DFT results

Q: What does r2SCAN give for barium monoferrite (BaFe2S4)?
A: The net magnetic moment is 0.00 μB per atom.